DFT results

CaBiCuSe3 in P21/m was studied in r2SCAN+rVV10 shifted to the HSE06 gap, where its theoretical onset above band gap equals 0.55 eV, its onset of direct absorption at 10 per μm equals 2.71 eV, its direct absorption at 589 nm equals 0.30 per μm and its efficiency of an ideal solar cell 0.5 μm thick by direct absorption equals 15.5 %.
Within r2SCAN+rVV10 shifted to the HSE06 gap, GeSiSe3 in C2/m is found to have a theoretical onset above band gap of 0.89 eV, an onset of direct absorption at 10 per μm of 3.13 eV, a direct absorption at 589 nm of 0.33 per μm and an efficiency of an ideal solar cell 0.5 μm thick by direct absorption of 10.8 %.